DFT results

* Mn2Sn in P-62m, on the lattice of Mn2Ge: SCAN+rVV10 net spin moment 1.98 μ_B/atom [experiment: unstrained Mn2Sn (P63/mmc): saturation moment per atom = 0.9 μB]
* La$_{3}$Mn$_{2}$N$_{3}$P$_{2}$ in I4/mmm, No. 139: DFT-r2SCAN net spin moment 0.37 μ_B/atom
* TiCr$_{2}$S$_{6}$ in C2/m, No. 12, -1.5% axial strain in the [010] direction: DFT-HSE06 net spin moment 0.50 μ_B/atom
* KRbU2O6 in Fm-3m, +3% uniaxial strain along [111]: DFT-PBEsol net spin moment 0.20 μ_B/atom
* IrNi$_{2}$Cu$_{2}$ in Imm2, No. 44: vdW-DF2 net spin moment 0.00 μ_B/atom
* C15 PuNi$_{2}$: v2-sregTM net spin moment 1.71 μ_B/atom
* Na$_{2}$FeBr$_{4}$ in Cmmm, No. 65, ferromagnetic alignment: DFT-r2SCAN net spin moment 0.57 μ_B/atom
* Ta$_{2}$Ir$_{5}$Mn in Amm2, No. 38: DFT-PBEsol net spin moment 0.27 μ_B/atom